Compound  Symmetry  System  Theory  Remark  Result
indium(III) phosphide  -  In_{i}, q = +3  DFT (r2SCAN)  -  QTAIM charge of a single In atom 0.0 Å away from the defect centre 0.81 e; P Bader charge averaged over 4 atoms located 2.6 Å from the center of the defect -0.90 e; In Bader charge averaged over 6 atoms located 3.2 Å from the center of the defect 0.81 e; P Bader charge averaged over 5 atoms located 5.0 Å from the center of the defect -0.80 e
bare NiSi(010), in the setting Pnma, whose b is the shortest axis  -  C atom (bonded to O and Mo, and to Si and Ni of the surface) of intact adsorbed Mo(CO)6, coverage 0.89 per nm²  RPBE ΔSCF on r²SCAN+rVV10 geometries  not checked against measurements; the thin slab distorts; the surface is metastable, as it has a lower form; at best metastable, as a reacted form is lower; a bond of the surface opens  C 1s core-level shift (work function of the adsorbate-free surface added) with respect to C bound to O and Mo in gaseous molybdenum hexacarbonyl -4.41 eV
dissociative ionization of gaseous RuBr(CO)3 to RuBr(CO)2⁺ + CO + 2e⁻ by electron impact  -  -  B2GP-PLYP-D3(BJ)//ωB97X-D3(BJ)  not checked against measurements  thermodynamic threshold energy at 0 K 10.01 eV
protonic defect bonded to O at the (010) 180° domain wall of ferroelectric orthorhombic HfO2 (space group Pca2₁)  -  tetragonal order parameter of equal sign on both sides, polar layers in registry, charge q = +1, defect at (0.25, 0.25, 0.25) referred to the nonpolar parent cell, O site (CN 4), 53 Å² of wall per defect, wall moves by O shifting within its tetrahedral cation cage  r²SCAN on r²SCAN+rVV10 geometries  not checked against measurements  energy barrier for moving the defect-free domain wall over the same wall area 0.282 eV
3C-SiC  F-43m  interstitial H, charge -1, no free-carrier scattering, 1e20 defects/cm³  r²SCAN + T-matrix and Boltzmann transport  this method missed its lab check on dopants that give free carriers; the defect's scattering is probably a little low  mean phonon-defect scattering rate τ⁻¹ at 2 THz from the force-constant perturbation VK alone 0.064 ns⁻¹; mean phonon-defect scattering rate τ⁻¹ at 3 THz from the force-constant perturbation VK alone 0.36 ns⁻¹; mean phonon-defect scattering rate τ⁻¹ at 4 THz from the force-constant perturbation VK alone 1.4 ns⁻¹; mean phonon-defect scattering rate τ⁻¹ at 6 THz from the force-constant perturbation VK alone 25 ns⁻¹; mean phonon-defect scattering rate τ⁻¹ at 8 THz from the force-constant perturbation VK alone 130 ns⁻¹; mean phonon-defect scattering rate τ⁻¹ at 12 THz from the force-constant perturbation VK alone 45 ns⁻¹
gas-phase reaction Al(CH3CH(CH3)O)(CH3)2 + SiH(NH2)3 → AlH(CH3)2 + Si(NH2)3(OCH(CH3)2)  -  second reactant: a molecular model of a hydride on nitride; surface modeled: silicon nitride  ωB97X-D3(BJ)  -  ΔS of reaction at 1 bar and 298 K -11.1 J/(mol K); zero-point vibrational energy contribution to the heat of reaction -4.2 kJ/mol
dissociative electron capture by gaseous RuS3 to give RuS2 + S⁻  -  -  ωB97M-V//ωB97X-D3(BJ)  not checked against measurements; unsure, as CCSD(T) disagrees; the double hybrid and the other functionals disagree; a ground state's spin is unsure  thermodynamic threshold energy at 0 K 1.53 eV
breaking of the Si-N bond by H2F3⁻(aq) in SiN_x modeled as the cluster Si(NHSiH3)2(OH)-NHSiH3  -  microsolvated by 3 extra waters, 1 mol/L etchant, associative route  B3LYP-D4/C-PCM  this method missed its lab check; ωB97M-V's Si-N barriers are far below those from measured etch rates  ΔG at 25 °C from the lower to the upper of the two points defining the ωB97M-V barrier 52.8 kJ/mol
amorphous SiO2 with 4.1 OH groups/nm²  -  C atom (in a molecule with no bond to the surface; bonded to 2 H and 2 C) of intact adsorbed Si(nPr)(OMe)3, at a coverage of 0.69/nm²  r²SCAN ΔSCF on r²SCAN+rVV10 geometries  not checked against measurements; one small patch, and a learned potential made the glass; the surface is metastable, as it has a lower form  core-level C 1s binding-energy shift (relative to C bonded to 2 H and 2 C in gaseous Si(nPr)(OMe)3) -0.50 eV; initial-state part of the C 1s shift (relative to C bonded to 2 H and 2 C in gaseous Si(nPr)(OMe)3) 0.29 eV; final-state (screening) part of the C 1s shift (relative to C bonded to 2 H and 2 C in gaseous Si(nPr)(OMe)3) -0.79 eV
H solute at the (10-12)[1-210] symmetrical tilt grain boundary in hcp Ru  -  solute coverage of one atom per 0.69 nm²  RPBE  only its sign in r2SCAN was checked against measurements  change in Griffith work of interfacial separation per solute atom (Rice-Wang, negative if embrittling), solute kept at the site where cleavage finds it -0.67 eV
aqueous-phase Si–H bond breaking induced by OH⁻ in the Si(GeH3)F2–H cluster representing SiGe  -  microsolvated by 3 extra waters, 1 mol/L etchant, associative route  LC-ωPBE-D3(BJ)/SMD//B3LYP-D4  this method missed its lab check  Gibbs free energy of the reactant complex relative to the separated reactants at 25 °C 35.7 kJ/mol; relative free energy ΔG of the adduct IM1 at 25 °C (separated reactants taken as zero) -54.8 kJ/mol; Gibbs energy of the Si–H cleavage transition state (TS2) at 25 °C measured from the reactants at infinite separation 24.8 kJ/mol; free energy of intermediate 2, with the bond cleaved and a new group on the centre, relative to the isolated reactants at 25 °C 19.5 kJ/mol; relative Gibbs energy of the post-reaction complex (25 °C, separated reactants as zero) -136.5 kJ/mol
reaction SiH2I2(a) → SiHI2(a) + H(a) on IrSi(011), Si termination, b < a < c axis convention  -  -  r²SCAN+rVV10//rev-vdW-DF2  the same calculation in rev-vdW-DF2 missed its lab check; it probably has a faster way to split  activation barrier relative to the adsorbed reactant 0.02 eV; saddle-point energy with respect to the gaseous reactant -0.83 eV
hafnium monosilicide  Pnma  at stoichiometry  RPBE + transition-state theory with r²SCAN vibrations  the same calculation in r2SCAN missed its lab check on diffusion in compounds; a lower path may exist  diffusion activation energy Q of Hf along [100] for net transport, not tracer diffusion, at 300 °C 5.51 eV; lg D of Hf parallel to a at 100 °C, mass-transport diffusivity rather than tracer diffusivity, D in cm² s⁻¹ -74.2; lg D of Hf parallel to a at 300 °C, mass-transport diffusivity rather than tracer diffusivity, D in cm² s⁻¹ -48.2; lg D of Hf parallel to a at 400 °C, mass-transport diffusivity rather than tracer diffusivity, D in cm² s⁻¹ -41.0
monoclinic HfO2  P21/c  F on O's site next to interstitial N, charge 0, at a 3-fold site of O, C1 symmetry, atom: the defect's F, with 3 Hf and 6 O as neighbours  DFT (r2SCAN)  -  Einstein frequency along the stiffest axis (all other atoms fixed) 477 cm^-1; single-atom vibrational frequency along the axis of intermediate stiffness with all other atoms frozen 399 cm^-1; Einstein wavenumber along the softest principal axis (all other atoms fixed) 282 cm^-1
amorphous indium gallium zinc oxide with an atomic ratio of In:Ga:Zn = 3:1:1  -  In atom (bonded to 4 O; to 5 O without the defect; 2.16 Å from the defect) at an O vacancy (charge 0; the missing O was bonded to 2 In and 2 Zn; nearest metals In at 1.7 Å, Zn at 2.1 Å, In at 2.2 Å, Zn at 2.6 Å and Ga at 3.2 Å)  HSE06 on r²SCAN geometries  such values missed their lab check, which had only other elements; a learned potential made the glass  ¹¹⁵In quadrupolar coupling constant C_Q 336 MHz
aluminum antimonide  -  O_{Sb}  hybrid DFT (HSE06)  spin-orbit coupling matters here, and is left out; this method missed its lab check  transition level ε(+/−) measured from the VBM 0.72 eV; transition level ε(+/−) measured down from the CBM 1.03 eV
the gas-phase reaction Co(EtCp)2 → Co(EtCp)(CH3) + cyclo[C(CH2)CHCHCHCH]  -  -  optB88-vdW//PBE0-D3(BJ)  not checked against measurements; a ground state's spin is unsure  molar reaction enthalpy at 298 K 325.0 kJ/mol
lanthanum rhodium arsenide (LaRhAs)  I4_1md  crystal structure from r2SCAN  LAK  -  ρ₀λ product along a (constant mean free path approximation) 18.9 ×10⁻¹⁶ Ω m²; product of bulk resistivity and electron mean free path for current along c, with constant mean free path 32.7 ×10⁻¹⁶ Ω m²; ρλ (constant λ, from direction-averaged σ) 22.0 ×10⁻¹⁶ Ω m²
the gas-phase dissociation Cr(CO)4⁺ → Cr(CO)3⁺ + CO  -  -  ωB97M-V//ωB97X-D3(BJ)  not checked against measurements; far from the other functionals; a ground state's spin is unsure  D(0 K) 0.71 eV
acid hydrolysis of the Ge–O bond in Ge(OH)2F-OSiH3 (a cluster model of SiGe oxide) with aqueous H3O⁺  -  microsolvated by 3 extra waters, 1 mol/L etchant, associative route  r²SCAN-D4/SMD//B3LYP-D4  this method missed its lab check; the change with temperature is unreliable; probably too high, as the hydronium must stay beside the bond  common logarithm of the transition-state theory (TST) rate per bond per second in 1 molar etchant at 80 °C 4.0; common logarithm of the transition-state theory (TST) rate per bond per second in 1 molar etchant at 160 °C 3.7
single molybdenum adatom on Cu(100) whose surface layer is a quarter Sb  -  -  transition-state theory on PBEsol  not checked against measurements; the adatom is metastable, as it's lower once it enters or rearranges the surface; the added element's arrangement is assumed; the prefactor is assumed, and may be tenfold off; only a scale, as the barrier is under 3 kT  rate per path of the adatom exchange mechanism with a surface-layer atom at 25 °C 6e+12 s⁻¹; rate per path of the adatom exchange mechanism with a surface-layer atom at 100 °C 7.5e+12 s⁻¹; rate per path of the adatom exchange mechanism with a surface-layer atom at 250 °C 1.1e+13 s⁻¹; rate per path of the adatom exchange mechanism with a surface-layer atom at 400 °C 1.4e+13 s⁻¹
bare (110)-oriented tantalum surface  -  ordered monolayer of the carboxylic acid C5H10O2 (R-COOH → RCOO* + ½ H2, R = butyl), coverage 5.21 molecules nm⁻², 2 per surface cell  rev-vdW-DF2  not checked against measurements; a carboxylate has bent over, and binds through its carbon too  per-molecule reaction energy ΔEr (from the uncoated surface and gaseous reactant, ΔEr < 0 favorable) -3.04 eV; area-normalized reaction energy with respect to the uncoated substrate and the vapor (negative values favorable) -15.9 eV/nm²
PtSe2 (top)/HfSe2 (bottom) bilayer with antiparallel alignment and AbC BaC stacking  -  sites labeled bottom to top, uppercase for anions and lowercase for cations, strained to the same lattice parameter  HSE06-D3(BJ) on r²SCAN+rVV10 geometries  not checked against measurements; sensitive to the layer spacing, which this method didn't relax  total energy minus that of the AbC AcB-stacked structure 18.62 meV per unit cell
reaction IrCl(CO)3(g) + 1/6 (CH3)2NNH2(g) → Ir(s) + 1/3 HCN(g) + 3 CO(g) + HCl(g)  -  -  ωB97M-V with measured sublimation enthalpies  this method missed its lab check  enthalpy change of the reaction at 298 K 1.41 eV